* trigonal Pt2NbSSe5 (space group P3m1): rev-vdW-DF2+SOC N(E) within ~0.2 eV of EF 0.404 states/eV per atom
* K2MgCoH6 (space group P-3m1), at 10 GPa: LDA N(E) within ~0.2 eV of EF 0.234 states/eV per atom
* KNaZn3O4 (space group Cm): r²SCAN average electron effective mass 0.29 m0
* tetragonal AgCo2Hf2 (space group P4/mbm): r2SCAN+rVV10 E_f -0.2 eV atom⁻¹
* monoclinic InZr2Te4 (space group P2/m): MACE-MPA-0 (machine-learned potential) VRH shear modulus G 16.34 GPa, aggregate Young's modulus Y (VRH) 39.16 GPa, Hill-averaged Poisson ratio 0.199, longitudinal sound velocity vl (polycrystalline) 2.774 km/s, transverse acoustic velocity vT in polycrystalline form 1.701 km/s, θD from the mean sound velocity 172.7 K
* monoclinic MnSrCl4 (space group P2/m), parallel spin alignment: DD-r2SCANH magnetization M 0.8 μ_B/atom
* orthorhombic Cd2Zn2SSe2Te (space group Amm2): LDA (remark: doubtful: it includes the strain energy of another functional's geometry) E_f -0.5 eV atom⁻¹
* tetragonal Pt2Pu2Ge (space group P4/mbm): r²SCAN (remark: not the ground state) magnetization M 2.0 μ_B/atom
* anti-CdI2-type Ta2C, sheared by +2.25% between the [1-100] and [0001] axes: r²SCAN ⟨vF⟩ 4.588 10⁵ m/s, E_strained − E_unstrained 2.986 meV/atom, τ 2.863 GPa
* tetragonal CuNiCo5 (space group I4mm): EAM (force field) elastic stiffness c44 100.9 GPa, Hill-averaged Poisson ratio 0.329, longitudinal sound velocity vl (polycrystalline) 5.370 km/s, transverse acoustic velocity vT in polycrystalline form 2.712 km/s, θD from the mean sound velocity 404.6 K
* Pt2Nb2MoWS12 (space group C2): rev-vdW-DF2 N(E) within ~0.4 eV of EF 0.501 states/eV per atom
* rhombohedral Al5As2Sb3 (space group R-3m), +2% uniaxial deformation along [0001]: GGA-PBEsol atomic volume 21 Å3/atom
* rhombohedral TaScMg2O6 (space group R3): HSE computed Eg (direct) 6.241 eV, orientationally averaged effective hole mass (harmonic average) 2.053 m0
* tetragonal Cu2ScLuO2Se2 (space group P4mm), at 20 gigapascals: HSE06+BSE index of refraction at 589 nm (excitons included) 3.006
* orthorhombic SnAg2GeTe4 (space group Fmm2): PET-OMat-S (machine-learned potential) E_f -0.1 eV atom⁻¹
* triclinic SiH3F2NOS (space group P-1), at 0.5 gigapascals: rev-vdW-DF2 average electron effective mass 0.85 m0